First-principles data

Crystal; Functional; Remark; Result
Ag adatom defect on a suspended 1T-HfS2 monolayer; rev-vdW-DF2; "depends on the cell's size; not checked against measurements"; formation energy for charge state q = 0, with μ_Ag from face-centered cubic Ag 1.45 eV
Nb substitutional at the Se site of freestanding single-layer 2H-MoSe2; DFT-HSE06; "a lower bound, as the guest's own compounds aren't counted; not checked against measurements"; "neutral dopant formation energy in Mo-rich conditions with bcc Nb as the dopant reference 2.75 eV; neutral dopant formation energy in Se-rich conditions with bcc Nb as the dopant reference 3.91 eV"
Lu substitutional at the Mo site of freestanding single-layer 2H-MoS2; DFT-HSE06; "a lower bound, as the guest's own compounds aren't counted; not checked against measurements"; "formation energy E_f of the neutral defect in the Mo-rich limit, relative to hcp Lu 1.24 eV; formation energy E_f of the neutral defect in the S-rich limit, relative to hcp Lu -1.68 eV"